Calculated properties

Heusler ScPd2In | PBEsol | V/N: 17 Å^3/atom
wurtzite ZnO (P63mc), +0.75% uniaxial strain along [0001] | PBE0@PBE | calculated electronic band gap: 3.3 eV [measured: unstrained ZnO (P63mc): band gap = 3.4 eV (0 K)]